{"formula": "ZnBi2TiO6", "sg": "P4/mmm", "xc": "LDA", "atomic volume [Å³/atom]": 11.7}